{"formula": "C30H30Gd2N2O16", "sg": "No. 2", "xc": "r²SCAN+rVV10", "magnetization [T]": 0.21}
{"formula": "Mg3In4Bi", "sg": "No. 12", "xc": "DFT-r2SCAN", "electronic DOS at the Fermi energy [per eV per atom]": 0.43}
{"formula": "Ca3Sb2Te2S4", "sg": "No. 166", "xc": "r²SCAN+rVV10", "calculated minimum vertical band gap in the presence of SOC [eV]": 1.01}
{"formula": "BaCuRuF7", "sg": "No. 9", "xc": "DFT-r2SCAN", "net magnetic moment μ [Bohr magnetons per atom]": 0.2}